Computed values

We ran HSE06 on r2SCAN+rVV10 geometries on a vacuum-separated ZrO2 (110) slab containing 8 cation layers and constructed from the monoclinic structure (space group P21/c) (clean slab) (remark: not checked against measurements; the k-mesh can miss a band edge) and found that its average bulk-based EA of the two surfaces is 1.52 eV.

When the aqueous conversion of [Sr(NH2OH)(H2O)7]²⁺ (dodecahedral, singlet, ligand bound by 1 amine N, protonated at O on N) to [Sr(NH2OH)(H2O)7]²⁺ (dodecahedral, singlet, ligand bound by 1 O on NH, protonated at coordinated O on N) (ligand, in any protonation state: hydroxylamine) is calculated with ωB97M-V/SMD//B3LYP-D4 with no outer waters (remark: not checked against measurements), the ΔG°(25 °C) is 8.8 kJ/mol.

When interstitial N at the 1/2⟨110⟩ 60° dislocation in Cu [Fm-3m] (Burgers vector 1/2⟨110⟩, line along ⟨110⟩, glide plane (111), one defect per 7.6 Å of line) is calculated with GGA-PBEsol (remark: the same calculation in r2SCAN missed its lab check), the binding energy to the dislocation (positive = attractive) is 0.47 eV.

When interstitially incorporated Si in amorphous TaC (starting positions at the largest voids, after relaxation, mean over sites) is calculated with RPBE on r2SCAN geometries (remark: not checked against measurements; a learned potential made the glass; the glass settled further at some sites), the solution energy relative to bulk Si is 0.18 eV.

When a freestanding nanowire (growth direction [111], diameter 1.31 nm) of Al3Sc (scandium trialuminide) [Pm-3m] (wire stoichiometry Al42Sc14, 56 atoms in the 1D unit cell) is calculated with RPBE on rescaled r2SCAN geometries (remark: this method missed its lab check on elements' work functions), the electron work function is 3.72 eV.

When a Ga atom (bonded to 4 O at 1.83 to 1.89 Å) in amorphous In-Ga-Zn oxide (In:Ga:Zn = 3:1:2) (defect-free, quenched sample 1) is calculated with r2SCAN with semicore states (remark: such values missed their lab check; a learned potential made the glass), the ⁷¹Ga C_Q is -17.0 MHz.

When the reaction CHOH* → HCO* + H* on Ru(10-11) is calculated with rev-vdW-DF2 (remark: this method missed its lab check), the activation energy (E_a) relative to the adsorbed reactant state is 0.63 eV.

When the electron-induced heterolytic cleavage SO2Cl2 → SOCl2⁺ + O⁻ in the gas phase is calculated with B2GP-PLYP-D3(BJ)//ωB97X-D3(BJ) (remark: not checked against measurements), the reaction threshold energy from thermochemistry at 0 K is 13.28 eV.